First-principles data

F3N3Re2 (C2), +1.5% [001] uniaxial strain
functional: rev-vdW-DF2
remark: doubtful
electronic density of states near the Fermi level (within about 0.2 eV): 0.126 states/eV per atom

Bi2Te3-type In2Te3 (R-3m)
functional: r²SCAN+D4
electronic density of states near the Fermi level (within about 0.2 eV): 0.227 states/eV per atom

ordered Ta0.5Nb0.5N (P-6m2), +3% (0001) biaxial strain, out-of-plane dimension fixed
functional: DFT-PBEsol
electronic density of states near the Fermi level (within about 0.2 eV): 0.220 states/eV per atom
average vF: 4.641 10⁵ m/s
E_strained − E_unstrained: 47.42 meV per atom
average of the two in-plane principal stresses (tension taken as positive): 22.79 GPa

AlAs2B3N2 (R3m)
functional: GFN1-xTB (tight binding)
electronic density of states near the Fermi level (within about 0.2 eV): 0.037 states/eV per atom

Fe-Co-Ni compound Fe2Co2Ni (R3m)
functional: LDA (VWN)
electronic density of states near the Fermi level (within about 0.2 eV): 1.352 states/eV per atom
spin polarisation of the electronic states near the Fermi level: -20.19 %
largest on-site spin moment: 2.113 Bohr magnetons

Co-Pt-Ni-Al compound CoPtNi2Al4 (I4/mmm)
functional: r²SCAN+rVV10
electronic density of states near the Fermi level (within about 0.2 eV): 0.341 states/eV per atom
spin polarisation of the electronic states near the Fermi level: -12.43 %
largest on-site spin moment: 1.357 Bohr magnetons

AsFTa (P3m1)
functional: PBE+rVV10L
electronic density of states near the Fermi level (within about 0.2 eV): 0.292 states/eV per atom
average vF: 7.171 10⁵ m/s

Si4Ge3C (P-43m)
functional: GFN1-xTB (tight binding)
electronic density of states near the Fermi level (within about 0.2 eV): 0.124 states/eV per atom

RuCoSi4 (R-3m)
functional: DFT (LDA)
electronic density of states near the Fermi level (within about 0.2 eV): 0.352 states/eV per atom

BiPPbSn (R3m)
functional: AM05
electronic density of states near the Fermi level (within about 0.2 eV): 0.417 states/eV per atom
average vF: 6.977 10⁵ m/s

PdPt2NiSi4 (Pm)
functional: PBEsol+SOC
electronic density of states near the Fermi level (within about 0.2 eV): 0.286 states/eV per atom

strontium platinum oxide (SrPt3O6) (Cmmm)
functional: rev-vdW-DF2
electronic density of states near the Fermi level (within about 0.2 eV): 0.155 states/eV per atom

A15 trichromium silicide, (110) plane strained biaxially by +1%
functional: DFT-r2SCAN
electronic density of states near the Fermi level (within about 0.2 eV): 0.662 states/eV per atom
E_strained − E_unstrained: 3.786 meV per atom
average of the two in-plane principal stresses (tension taken as positive): 5.259 GPa

V-Ni compound VNi2 (I4/mmm), keeping the TaNi2 lattice
functional: DFT-PBEsol
electronic density of states near the Fermi level (within about 0.2 eV): 0.826 states/eV per atom
average vF: 2.141 10⁵ m/s

CoCuGeSi (Pmc2_1)
functional: AM05
electronic density of states near the Fermi level (within about 0.2 eV): 0.309 states/eV per atom

scandium nickel oxide (ScNiO3) (P4mm), at 6 GPa
functional: PBE+D2
electronic density of states near the Fermi level (within about 0.2 eV): 0.270 states/eV per atom

Hf4TiC2N3 (R3m)
functional: DFT-PBE
electronic density of states near the Fermi level (within about 0.2 eV): 0.256 states/eV per atom

barium manganese iridium arsenide (BaMnIrAs2) (I-4m2)
functional: DFT (LDA)
remark: doubtful: it relaxed to a cell whose proportions differ from the given one's by over 8%
electronic density of states near the Fermi level (within about 0.2 eV): 0.762 states/eV per atom
spin polarisation of the electronic states near the Fermi level: -33.11 %
largest on-site spin moment: 0.708 Bohr magnetons

Cd3Y2Pb3 (P-6m2)
functional: PW91
electronic density of states near the Fermi level (within about 0.2 eV): 0.536 states/eV per atom

simple cubic bismuth (Pm-3m)
functional: DFT (LDA)
electronic density of states near the Fermi level (within about 0.2 eV): 0.550 states/eV per atom

titanium tin sulfide (TiSnS4), ultrathin sheet
functional: LDA (VWN)
electronic density of states near the Fermi level (within about 0.2 eV): 0.160 states/eV per atom

cubic BiRb3
functional: RPBE
electronic density of states near the Fermi level (within about 0.2 eV): 0.048 states/eV per atom

indium sodium oxide (InNaO) (P4/mmm), +2% (001) biaxial strain, out-of-plane dimension fixed
functional: rev-vdW-DF2
electronic density of states near the Fermi level (within about 0.2 eV): 0.228 states/eV per atom
average vF: 5.350 10⁵ m/s
E_strained − E_unstrained: 3.697 meV per atom
average of the two in-plane principal stresses (tension taken as positive): 1.651 GPa

ordered TiGa0.5Al0.5 (P4/mmm), (001) plane strained biaxially by +2.25%
functional: DFT-PBE
electronic density of states near the Fermi level (within about 0.2 eV): 0.862 states/eV per atom
E_strained − E_unstrained: 7.743 meV per atom
average of the two in-plane principal stresses (tension taken as positive): 3.464 GPa